Simulation summary

| Compound | Space group | Functional | Remark | Highest zone-center phonon [cm-1] |
|---|---|---|---|---|
| SrAg2GeSe2S2 | #5 | r²SCAN | without LO-TO splitting | 380 |
| thallium gallium ditelluride (TlGaTe2) | #140 | r²SCAN+rVV10 | without LO-TO splitting | 227 |
| NaCaMn2(HPO4)2(PO4) | #15 | r²SCAN+U | without LO-TO splitting | 2597 |
| Gd(SO4)F | Pnma | r²SCAN | without LO-TO splitting | 1265 |
| MgZn2S3 | Imm2 | r²SCAN | without LO-TO splitting | 363 |
| C3H5AgOS2 | #14 | r²SCAN+rVV10 | without LO-TO splitting | 3148 |
| Ta2VO6 | #136 | r²SCAN+U | without LO-TO splitting | 850 |
| BiCu2AlS4 | #121 | r²SCAN | has imaginary modes; without LO-TO splitting | 428 |
| KCeS2 | R-3m | r²SCAN+rVV10 | without LO-TO splitting | 250 |
| LaAgCu2F8 | #82 | r²SCAN | has imaginary modes; without LO-TO splitting | 515 |
| LaPdIn | #189 | r²SCAN | without LO-TO splitting | 157 |
| BaBiS2F | #129 | r²SCAN+rVV10 | has imaginary modes; without LO-TO splitting | 371 |
| LaAgO2 | P63/mmc | r²SCAN | without LO-TO splitting | 621 |
| CaVAsO6 | P-31c | r²SCAN | has imaginary modes; without LO-TO splitting | 736 |
| Cs2Ga2As2O7 | #44 | r²SCAN | has imaginary modes; without LO-TO splitting | 835 |
| Y2MoO3(SeO3)3 | P-1 | r²SCAN | without LO-TO splitting | 940 |
| antifluorite K2O | Fm-3m | r²SCAN | without LO-TO splitting | 215 |
| SrY2S4 | Pnma | r²SCAN | without LO-TO splitting | 353 |
| scandium zirconate (Sc4Zr3O12) | #2 | r²SCAN | without LO-TO splitting | 750 |
| YNiO3 | Pnma | r²SCAN+U | has imaginary modes; without LO-TO splitting | 597 |
| LiZn(CO3)(OH) | #31 | r²SCAN | without LO-TO splitting | 3505 |
| ErWO4Cl | C2/m | r²SCAN | has imaginary modes; without LO-TO splitting | 1006 |
| CsPdAlF6 | #62 | r²SCAN | without LO-TO splitting | 676 |
| HoFe2B2 | I4/mmm | r²SCAN | has imaginary modes; without LO-TO splitting | 554 |